DFT results

Within PBEsol on r2SCAN geometries, substitutional Sn on the Ru site in amorphous Ru72B28 (mean value over the sites sampled) (remark: not checked against measurements; a learned potential made the glass; only 1 site gave a value; sites were chosen for an easy hop of the host's atom) is found to have a migration energy for exchange with a neighbouring Ru vacancy of 0.46 eV.
Within RPBE on r2SCAN geometries, substitutional Ge on the Ru site in amorphous Ru37Ta37N26 (mean value over the sites sampled) (remark: not checked against measurements; a learned potential made the glass; some hops end in hardly any well; only 1 site gave a value; sites were chosen for an easy hop of the host's atom) is found to have a migration energy for exchange with a neighbouring Ru vacancy of 1.16 eV.
Within PBEsol on r2SCAN geometries, In on Ru's site in amorphous Ru50Ti50 (mean over sites) (remark: not checked against measurements; a learned potential made the glass; some hops end in hardly any well; sites were chosen for an easy hop of the host's atom) is found to have a migration energy for exchange with a neighbouring Ru vacancy of 0.29 eV.